Crystal, Space group, System, Method, Remark, Result
P21/m V2O5(001) on Cmcm Al2TiO5(010), -, -, r2SCAN+rVV10 with HSE06 band edges, -, valence band offset ΔE_v (positive if lower in Al2TiO5) -1.45 eV; conduction band offset ΔE_c (positive if lower in Al2TiO5) -3.34 eV
tetragonal dimolybdenum nitride, -, (001) facet, r2SCAN, -, surface formation energy 1.96 J m⁻²
Fm-3m Ag(100) grown on I4mm BaSrTi2O6(110) [perovskite (100)], -, -, r2SCAN+rVV10, -, shortest film–substrate distance 2.40 Å; interfacial dipole 0.159 eV
"Fm-3m Ag(100)/I-42d MgSiAs2(110) interface, lattice match 3", -, -, r2SCAN+rVV10 with HSE06 band edges, this method failed a lab check: a barrier's change between two metals on one substrate, Schottky barrier to the conduction band 0.848 eV; Schottky barrier to the valence band 0.909 eV
"interface of β-Al0.25In0.25Ga1.5O3 with β-Al0.5Ga1.5O3, strained to β-Al0.5Ga1.5O3 (−201)", -, -, a dielectric-dependent hybrid+SOC, this method failed a lab check: barrier for holes, valence band offset ΔE_v (positive if lower in β-Al0.5Ga1.5O3) 0.142 eV
P63/mmc LaSeF(10-10) on Fm-3m AgBr(100), -, -, r2SCAN+rVV10, -, work of separation (WoS) 0.674 J m⁻²; shortest film–substrate distance 2.49 Å; interfacial dipole -0.914 eV
Pm-3n Nb3Sn(100) grown on Pm-3m CsPbF3(100), -, -, r2SCAN+rVV10, this method failed a lab check: work of separation, work of separation (WoS) 1.30 J m⁻²
Fm-3m PbSe(110) grown on R-3m RbHoS2(10-14), -, -, r2SCAN+rVV10, -, work of separation (WoS) 0.472 J m⁻²; shortest film–substrate distance 2.93 Å; interfacial dipole 0.689 eV
P-6c2 BaTiSi3O9(11-20)/Ibam SiS2(100) heterojunction, -, -, r2SCAN+rVV10 with HSE06 band edges, -, valence band offset ΔE_v (positive if lower in SiS2) -2.49 eV; conduction band offset ΔE_c (positive if lower in SiS2) -1.30 eV
LaMn2Si2, "I4/mmm, tetragonal", -, r2SCAN, -, bulk elastic modulus 87 GPa
1L-BiOBr/1L-ZrSe3, -, -, r2SCAN+rVV10 with HSE06 band edges, -, conduction band offset ΔE_c (positive if lower in ZrSe3) -0.292 eV
I-42d ZnGeAs2(110)/Pm-3m BaSnO3(110) heterojunction, -, -, r2SCAN+rVV10 with HSE06 band edges, -, valence band offset ΔE_v (positive if lower in BaSnO3) 3.17 eV; conduction band offset ΔE_c (positive if lower in BaSnO3) 1.61 eV
amorphous Hf1O1.22N0.52 on 4H-SiC, -, -, dielectric-dependent PBE0, a learned potential made the glass, calculated energy gap of the insulator 4.31 eV
Pm-3m Ti3AlN(110)/R-3m TlBiS2(10-14) interface, -, -, r2SCAN+rVV10 with HSE06 band edges, this method failed a lab check: a barrier's change between two metals on one substrate, Schottky barrier to the valence band 0.532 eV
amorphous Ta2Ti2O9 on 4H-SiC, -, -, dielectric-dependent PBE0, a learned potential made the glass, calculated energy gap of the insulator 5.15 eV
Cmcm YGe(111)/R-3m Ba3Nb2O8(01-15) interface, -, -, r2SCAN+rVV10 with HSE06 band edges, this method failed a lab check: a barrier's change between two metals on one substrate, Schottky barrier to the conduction band 1.73 eV; Schottky barrier to the valence band 4.46 eV
Fm-3m KBr(100) grown on I4/mmm Ca4Bi2O(001), -, -, r2SCAN+rVV10, -, work of separation (WoS) 0.609 J m⁻²; shortest film–substrate distance 3.04 Å; interfacial dipole -1.45 eV
"Immm V3B4(001) grown on R-3m RbYS2(10-14), lattice match 2", -, -, r2SCAN+rVV10, -, shortest film–substrate distance 2.38 Å; interfacial dipole 1.34 eV
P42/mnm GeO2(101) on I-42d ZnCN2(100), -, -, r2SCAN+rVV10, -, work of separation (WoS) 0.741 J m⁻²; shortest film–substrate distance 1.94 Å; interfacial dipole 0.531 eV
Zr6N5, C2/m, -, r2SCAN+rVV10, -, "interfacial adhesion work W_adh with Mg(0001) at the r²SCAN+rVV10 level 1.27 J m⁻²; interfacial energy γ with the magnesium (0001) surface calculated using r2SCAN+rVV10 1.26 J m⁻²; ratio of work of adhesion to work of cohesion for the interface with Mg(0001) (DFT, r2SCAN+rVV10) 0.90"
F-43m BAs(100)/Pnnm CaBr2(100) heterojunction, -, -, r2SCAN+rVV10 with HSE06 band edges, -, valence band offset ΔE_v (positive if lower in CaBr2) 2.91 eV; conduction band offset ΔE_c (positive if lower in CaBr2) -1.22 eV
Fm-3m Rb2Se(111) grown on R-3c Al6Ge5(10-11), -, -, r2SCAN+rVV10, -, shortest film–substrate distance 2.45 Å; interfacial dipole -3.35 eV
TiMo, "Cmmm, orthorhombic", (111) facet, r2SCAN, -, work function 4.50 eV
1L-BN/1L-MoS2, -, -, r2SCAN+rVV10 with HSE06 band edges, -, conduction band offset ΔE_c (positive if lower in MoS2) 3.11 eV
"Fm-3m Rh2P(100) on P42/mnm RuO2(110), fit 2", -, -, r2SCAN+rVV10, -, work of separation (WoS) 2.40 J m⁻²; shortest film–substrate distance 1.88 Å; contact potential -0.962 eV
I4/mcm Mo2B(101) grown on I4/mmm Bi2O2Te(112), -, -, r2SCAN+rVV10, -, shortest film–substrate distance 1.93 Å; interfacial dipole -0.00168 eV
I-42m Cu2CdSnS4(001) grown on Cmcm La3TaO7(100), -, -, r2SCAN+rVV10, -, work of separation (WoS) 1.10 J m⁻²; shortest film–substrate distance 1.93 Å; interfacial dipole 3.27 eV
"Pnnm RuSb2(010)/P21/c Ca3WO6(001) heterojunction, lattice match 4", -, -, r2SCAN+rVV10 with HSE06 band edges, -, valence band offset ΔE_v (positive if lower in Ca3WO6) 3.44 eV; conduction band offset ΔE_c (positive if lower in Ca3WO6) -0.654 eV
Ta on BAs(110), -, -, r2SCAN with HSE06 band edges, this method failed a lab check: a barrier's change between two contacts on one III–V crystal; this method failed a lab check: a barrier's change between two nitrides or other such compounds on Si or Ge, Schottky barrier to the conduction band 1.02 eV; Schottky barrier to the valence band 0.742 eV
"Pm-3n Nb3Te(110) on Fm-3m Cu(100), fit 2", -, -, r2SCAN+rVV10, -, work of separation (WoS) 4.00 J m⁻²; shortest film–substrate distance 2.57 Å; contact potential -0.982 eV
"P-3m1 SrMg2As2(0001)/R-3m YOF(0001) heterojunction, lattice match 3", -, -, r2SCAN+rVV10 with HSE06 band edges, -, valence band offset ΔE_v (positive if lower in YOF) 4.56 eV; conduction band offset ΔE_c (positive if lower in YOF) -0.245 eV
Pm-3m HoMg(100) on Pmc21 AlGaN2(100) [wurtzite (11-20)], -, -, r2SCAN+rVV10 with HSE06 band edges, this method failed a lab check: a barrier's change between two metals on one substrate; 4f levels left out, Schottky barrier to the conduction band 2.14 eV; Schottky barrier to the valence band 2.24 eV